Fe1 Mn4 Ni5 in C2/m, (110) slab, t_film = 7.7 Å; LDA; electronic DOS in a window of about ±0.2 eV centered on the Fermi energy 0.803 states/eV per atom; spin polarization near the Fermi level -37.09 %; largest single-site spin moment (m_max) 3.972 μB
Cr2 Sc1 Te4 in C2/m, (110) slab, t_film = 11.3 Å; r²SCAN; electronic DOS in a window of about ±0.2 eV centered on the Fermi energy 0.385 states/eV per atom; spin polarization near the Fermi level 99.99 %; largest single-site spin moment (m_max) 3.720 μB